| compound | symmetry | system | functional | remark | result |
|---|---|---|---|---|---|
| F⁻ + CHFI⁺ ion-pair channel of gas-phase CHF2I under electron impact | - | - | CCSD(T)//ωB97X-D3(BJ) | not checked against measurements | thermochemical threshold at 0 K 9.66 eV |
| aqueous half-reaction [FeF(H2O)5]²⁺ + e⁻ ⇌ [FeF(H2O)5]⁺ | - | - | PBE0-D3(BJ)/SMD//B3LYP-D4 with 12 explicit outer waters | the method's mean absolute error on like measurements is 0.19 V | standard reduction potential on the SHE scale 0.94 V |
| rock-salt MgO with 2 Be for Mg in 16 formula units | - | one quasi-random cell, (001) film clamped to the lattice of TiN, space group P1 | DD-PBE0 on r2SCAN+rVV10 geometries | not checked against measurements | calculated band-gap energy 7.65 eV |
| Lu-doped polar orthorhombic HfO2 (Pca2₁) with Lu on 6.25% of cation sites and charge-compensating vacancies on 1.56% of O sites | - | at zero stress, one Hf30Lu2O63 SQS realization, spatially uniform switching, roles of polar and spacer layers exchanged | r2SCAN meta-GGA | not checked against measurements | reaction energy of polarization switching, E_final − E_initial, without dopant rearrangement 13.3 meV per formula unit; spontaneous polarization Ps (half the switched charge along c) 48.1 μC cm⁻² |
| disilicon dinitride oxide (Si2ON2) | Cmc21, No. 36 | Zn_Si center | r2SCAN meta-GGA | - | N_unpaired (q = -1) 1; N_unpaired (q = -2) 0.0 |
| adsorbed cyclic CH2CH2CH2CH2CH2 on the CoAl(110) surface exposing both Al and Co | - | - | RPBE//rev-vdW-DF2 | the same calculation in rev-vdW-DF2 missed its lab check | Ead (negative = bound) 0.34 eV; reaction energy of formation from gaseous CH4 and gaseous H2 4.44 eV |
| a-In2O3 | - | In atom (bonded to 6 O at 2.05 to 2.40 Å), non-defective cell, melt-quench realization 1 | r2SCAN meta-GGA | such values missed their lab check, which had only other elements; a learned potential made the glass | C_Q(¹¹⁵In) -182 MHz; quadrupole asymmetry parameter η 0.79 |
| Ca-doped anatase TiO2 with 1 Ca on the Ti sublattice and 2 H at interstitial sites per 8 f.u. | - | lowest-energy configuration found, zero stress, space group P1, axes of the ideal anatase cell with a ≤ b | PBEsol on r2SCAN+rVV10 geometries | not checked against measurements | ⟨Z*aa⟩ of O -2.91 e; site-averaged b-axis Born effective charge of oxygen -2.79 e; mean Born effective charge Z*cc of O -2.57 e; ⟨Z*aa⟩ of H 0.68 e; site-averaged b-axis Born effective charge of hydrogen 0.59 e; mean Born effective charge Z*cc of H 0.31 e |
| monoclinic HfO2 | P21/c | vacancy of O, charge +1, spin 1/2, on the O site with 3 Hf at a mean 2.08 Å, about C1 symmetry, nucleus: Hf with 6 O at 2.03 to 2.22 Å, 3.44 Å from the atom with the most spin | r2SCAN on HSE06 geometries | - | site spin magnetisation (Voronoi-cell integration) 0.184 electrons |
| diamond cubic silicon | - | W_i center, net magnetization 1 μB (q = +1), 0 μB (q = 0) | HSE06 hybrid DFT | such energies were too low in their lab check | vertical luminescence energy for conduction-band electron capture, initial defect charge +1 0.69 eV; vertical absorption energy for exciting an electron from the defect at charge 0 to the conduction band 0.87 eV; vertical PL energy, valence band hole captured by the defect at q = 0 0.27 eV; vertical absorption energy for exciting a valence band electron to the defect at charge +1 0.45 eV |
| Co in the Σ = 5 (210) symmetric tilt boundary of fcc Cu, tilt axis [001] | - | sitting substitutionally on Cu positions, solute excess counted as 7.0 solute atoms per nm² | r2SCAN meta-GGA | the solute's site lies off the boundary plane | nearest-neighbour Co–Cu spacing (minimum) 2.46 angstrom; Bader charge qB of the Co impurity 0.24 e; extra boundary-normal displacement of the grains compared with the clean boundary (positive = expansion) -0.01 angstrom; magnetic moment of the Co solute 1.88 μB |
| ruthenium aluminide (RuAl) | Pm-3m, No. 221 | freestanding 1.9-nm-thick (110)-oriented thin film, 9 atomic layers thick, top surface covered by an ordered hydrogen overlayer at 7.9 atoms nm⁻² | PBEsol on rescaled r2SCAN geometries | a slightly lower magnetic state may exist | Fermi-level DOS normalized per conductor atom 0.872 states/(eV atom) |
| bcc tungsten | - | vacancy-mediated Si diffusion on the W sublattice, path: the lowest for long-range travel | r2SCAN meta-GGA | the same calculation in PBEsol missed its lab check | activation volume for migration (positive when the barrier increases with pressure) 0.2 Å^3; dE_m/dε for in-plane biaxial strain, (110) plane (ε > 0 in tension, min. over orientations) -77 meV/%; highest slope of migration energy vs. tensile biaxial strain in the (110) plane among hop orientations 51 meV/%; smallest signed change in migration barrier per unit tensile strain over all orientations, uniaxial stress along [100] -12 meV/%; maximum strain derivative of the migration barrier over orientations, uniaxial stress along [100] (tensile strain positive) 3 meV/% |
| InGaZnO4 | P2/m | Hg on Ga's site, Ga and Zn ordered in rows, charge 0, spin 1/2, about Cs symmetry, nucleus: O with 1 Ga at 1.85 Å, 2 Zn at 1.95 to 2.18 Å and 1 Hg at 2.21 Å, 2.88 Å from the atom with the most spin, mean of 2 alike | HSE06 hybrid DFT | - | ¹⁷O principal hyperfine coupling constant (smallest in magnitude) 0.14 MHz; oxygen-17 hyperfine interaction tensor eigenvalue with the middle absolute value 0.30 MHz; ¹⁷O A-tensor eigenvalue of largest magnitude -52.4 MHz; core-polarization contribution to the ¹⁷O isotropic hyperfine coupling constant 14.8 MHz |
| oxygen vacancy in amorphous In–Ga–Zn–O (In:Ga:Zn = 1:4:1) | - | EF at CBM, ½O2 as reference state, 174-atom structure no. 2 | HISS | a learned potential made the glass; not checked against measurements | formation energy E^f[X^q] of the lowest-energy site, q = +2 4.08 eV; formation energy E^f[X^q] of the lowest-energy site, q = 0 3.03 eV |
| the gas-phase dissociative ionization e⁻ + GeCl2(OH2) → GeCl2⁺ + H2O + 2 e⁻ | - | - | PBE0-D3(BJ)//ωB97X-D3(BJ) | not checked against measurements | thermochemical threshold at 0 K 10.57 eV |